Simulation summary

ZnAg5Mg4, (110) thin film, around 9 angstroms thick, outermost magnesium swapped out for indium
functional: MVS
work function: 4.4 eV

tetragonal AgPdK5O2 (#123)
functional: r2SCAN meta-GGA
volume: 29 Å³/atom

SrPd3CuB (P6/mmm), Fe substituting for Pd, 1 in 18
functional: r2SCAN meta-GGA
density of states within about 0.4 eV of the Fermi level: 0.310 states/eV per atom
spin polarisation near the Fermi level: -8.23 %
net spin moment of the cell: 2.09 μB
largest spin moment on one atom: 2.448 μB

tetragonal Ti3Sr2BaO9 (#123), point defect N_O (site 4 of 4), dopant: N, 11.1%
functional: r2SCAN meta-GGA
remark: doubtful
largest spin moment on one atom: 0.617 μB

monoclinic SnTa2HfSe8 (#10), neutral point defect V_Ta, cell size N_atoms = 36
functional: r2SCAN+D3(BJ)
mean outward shift of the defect site's first shell of neighbours: 0.137 Å
largest shift of a host atom: 0.495 Å

(010) orthorhombic Ir2Ti surface (#65), 11.8 Å slab
functional: optB88-vdW
computed band gap: 0.0 eV

(010) monoclinic HgK2Te2 surface (#12), 14.1 Å slab
functional: SG4
ionization potential: 4.6 eV

(110) tetragonal CuNaC2 surface (#123), 13.1 Å slab
functional: HISS
ionization potential: 6.4 eV

C15 Cr2Nb, vanadium-for-Cr substitution, 1/16 substitution
functional: DFT-LDA
remark: doubtful: it includes the strain energy of another functional's geometry
substitution energy: -0.2 eV

triclinic Hg4Mg2Se3Te3 (#1), point defect Cd_Hg (site 3 of 4), 1/12 substitution
functional: r2SCAN50
computed widest gap near the Fermi level: 2.927 eV
computed gap between filled and empty levels: 2.927 eV

tetragonal Cd4MgS5 (#119)
functional: rSCAN
electron effective mass: 0.19 m_e

(110) cubic InZnAuSc surface (#216), 9.4 Å slab
functional: r2SCAN+SOC
density of states within about 0.2 eV of the Fermi level: 0.435 states/eV per atom

monoclinic SnIn2Au6 (#12), neutral point defect In_Au (next to 5 Au, 4 In and 1 Sn), cell size N_atoms = 27
functional: BEEF-vdW
density of states within about 0.4 eV of the Fermi level: 0.333 states/eV per atom

cubic SnNb2Ti (#216)
functional: r2SCAN meta-GGA
volume: 18 Å³/atom

rhombohedral CdS (#160), neutral point defect V_Cd (site 2 of 3), cell size N_atoms = 24
functional: OFR2
remark: doubtful: the moment doesn't fit the electron count, so bands are partly filled on this k-mesh
net spin moment of the cell: 1.748 μB
largest spin moment on one atom: 0.274 μB

Cd5ZnSe5Te (Pmm2), Ga substituting for Cd (site 5 of 5), 1 in 10
functional: r2SCAN meta-GGA
substitution energy: 1.1 eV